Q: What does DFT-r2SCAN give for the (S_{C} + H_{i}) complex in diamond (C) (charge +1, C3v symmetry, atom: the defect's H, with 1 S as neighbours)?
A: The ωE (stiffest axis, all other atoms clamped) is 3131 cm⁻¹, the Einstein-oscillator wavenumber ν̃_E for one atom vibrating along its second-stiffest axis in an otherwise rigid lattice is 1938 cm⁻¹ and the lowest vibrational wavenumber from the single-atom partial Hessian (all other atoms frozen) is 1913 cm⁻¹.